At the DFT (r2SCAN) level, ordered Cs0.5Li0.5BF4 (#81) shows a volumetric mass density of 2.25 g/cc and a cohesive energy (E_coh) of 4.93 eV atom⁻¹.